CaLa4Cu6S10 in P-1
functional: r²SCAN
bulk modulus B: 76 GPa

orthorhombic Rb7O2BrCl2 in Imm2
functional: r2SCAN+rVV10
electron occupation of the 3p subshell per chlorine atom: 5.8
occupied Cl 3p band centre relative to the VBM: -3.98 eV

Tb3Ga5 in Pnma
functional: r²SCAN
plasma frequency: 2.22 eV
root-mean-square Fermi velocity: 2.96 ×10⁵ m/s
λ × ρ_0: 32.5 ×10⁻¹⁶ Ω m²
minimum plasma energy ħω_p: 1.98 eV
largest principal value of ω_p: 2.50 eV
best-axis ρλ: 26.3 ×10⁻¹⁶ Ω m²

monoclinic BaScSe3 in C2/m
functional: r2SCAN+rVV10
Se–Se nearest-neighbor distance: 2.43 Å
minimum Sc–Se interatomic distance: 2.53 Å
minimum Ba–Se interatomic distance: 3.17 Å

γ-copper(I) iodide in F-43m
functional: r2SCAN+rVV10
energy above hull (E_hull): 26 meV per atom
energy of cohesion: 2.96 eV/atom
mass density: 5.91 g cm⁻³
formation energy E_f calculated with spin–orbit coupling (SOC): -0.152 eV/atom
lab value: cohesive energy = 2.65 eV per atom, density = 5.71 g/cm³ (marshite, X-ray density), formation enthalpy = -0.3526 eV/atom (from solid iodine)

tetragonal ZrRuSn in P4/nmm
functional: r²SCAN
minimum Ru–Sn interatomic distance: 2.75 Å
minimum Zr–Ru interatomic distance: 2.78 Å

rhombohedral CaB2S4 in R-3
functional: r²SCAN
electron effective mass in the ab plane: 1.4 m0
electron effective mass along [001]: 1.3 m0

tetragonal Sc5Co2As in I4/mcm
functional: r²SCAN
V/N: 18.8 Å³ per atom

monoclinic K2NaScBr6 in P2_1/c
functional: r2SCAN+rVV10
electron occupation of the 3p subshell per potassium atom: 6.0
occupied K 3p band centre relative to the VBM: -11.59 eV
electron occupation of the 3d subshell per scandium atom: 1.5
electron occupation of the 4p subshell per bromine atom: 5.6
occupied Br 4p band centre relative to the VBM: -1.04 eV

K3Hg4F12 in Im-3
functional: r²SCAN
plasma frequency: 1.84 eV
root-mean-square Fermi velocity: 2.79 ×10⁵ m/s
λ × ρ_0: 40.8 ×10⁻¹⁶ Ω m²

trigonal Li3Rh2Al4 in P-3m1
functional: r²SCAN
plasma frequency: 6.44 eV
root-mean-square Fermi velocity: 7.70 ×10⁵ m/s
λ × ρ_0: 9.56 ×10⁻¹⁶ Ω m²
minimum plasma energy ħω_p: 5.60 eV
largest principal value of ω_p: 6.83 eV
best-axis ρλ: 8.57 ×10⁻¹⁶ Ω m²

monoclinic FeTi4(PO4)6 in C2
functional: r2SCAN+U
absolute difference between majority- and minority-spin VBM energies: 0.77 eV
opposite-spin CBM relative to the overall CBM: 0.01 eV